First-principles data

KAl3SnP4 [P63mc, #186] (temperature: 300) was studied in r2SCAN+rVV10, where its c-axis κ_lat at room temperature from first-principles Boltzmann transport (r²SCAN) equals 1.90 W/mK.
Be6GeO8 [I-42m, #121] (temperature: 300) was studied in r2SCAN meta-GGA, where its c-axis κ_lat at room temperature from first-principles Boltzmann transport (r²SCAN) equals 55.34 W/mK and its lattice thermal conductivity enhancement on isotopic purification at room temperature (r2SCAN) equals 5.5 %.